{"compound": "SnSb2Te4", "system": "neutral Te-on-Sn antisite defect in a sheet, 28-atom simulation cell, with respect to the elemental phases", "method": "PBE+D3", "remark": "doubtful: it includes the strain energy of another functional's geometry", "energy of formation [eV]": 1.58}
{"compound": "CsCl-type SiRu", "space_group": "Pm-3m, cubic", "system": "neutral Ru-site vacancy, 32-atom simulation cell, Ru-rich chemical potentials", "method": "DFT (PBEsol)", "energy of formation [eV]": 2.30}
{"compound": "rhombohedral ordered InGa0.5Al0.5S3", "space_group": "R3, rhombohedral", "system": "neutral S-site vacancy (site 2 of 2), 30-atom simulation cell, with respect to the elemental phases", "method": "DFT (PBEsol)", "energy of formation [eV]": 1.91}
{"compound": "rhombohedral YSc3AlN5", "space_group": "R3m, rhombohedral", "system": "neutral N-site vacancy (site 3 of 5), 30-atom simulation cell, with respect to the elemental phases", "method": "AM05", "remark": "doubtful: it includes the strain energy of another functional's geometry", "energy of formation [eV]": 3.09}
{"compound": "orthorhombic ordered TaW0.5Mo0.5Al6", "space_group": "Pmmm, orthorhombic", "system": "neutral O at an interstitial site, 32-atom simulation cell, with respect to the elemental phases", "method": "LAK", "remark": "doubtful: it includes the strain energy of another functional's geometry", "energy of formation [eV]": -1.23}
{"compound": "Hf5Ga3", "space_group": "P63/mcm", "system": "neutral Ga vacancy, 32-atom cell, Ga-rich", "method": "LAK", "remark": "doubtful: it includes the strain energy of another functional's geometry", "energy of formation [eV]": 3.61}
{"compound": "W2MoSi6", "space_group": "Fmmm", "system": "neutral Si vacancy (next to 3 Mo, 5 Si and 2 W), 27-atom cell, from the pure elements", "method": "PET-OMat-S (machine-learned potential)", "energy of formation [eV]": 2.25}
{"compound": "monoclinic ordered Ta0.5Nb0.5Al3", "space_group": "C2/m, monoclinic", "system": "neutral Ta-on-Al antisite defect (next to 8 Al, 3 Nb and 1 Ta), 24-atom simulation cell, with respect to the elemental phases", "method": "DFT (PBE)", "remark": "doubtful: it includes the strain energy of another functional's geometry", "energy of formation [eV]": 1.89}
{"compound": "GeSi3O8", "space_group": "P2/m", "system": "neutral O vacancy (site 3 of 4), 48-atom cell, from the pure elements", "method": "SevenNet-l3i5 (machine-learned potential)", "energy of formation [eV]": 5.89}
{"compound": "zirconium sulfocarbide MAX phase", "system": "neutral C-on-S antisite defect, 32-atom simulation cell, with respect to the elemental phases", "method": "r2SCAN meta-GGA", "energy of formation [eV]": 3.75}
{"compound": "MgZnO2", "space_group": "C2", "system": "neutral Mg-on-Zn antisite (site 2 of 3), 36-atom cell, from the pure elements", "method": "SevenNet-l3i5 (machine-learned potential)", "energy of formation [eV]": -2.32}
{"compound": "tetragonal SrSe2", "space_group": "I4/mcm, tetragonal", "system": "neutral Sr-site vacancy, 24-atom simulation cell, Se-rich chemical potentials", "method": "SCAN", "remark": "doubtful: it includes the strain energy of another functional's geometry", "energy of formation [eV]": 0.94}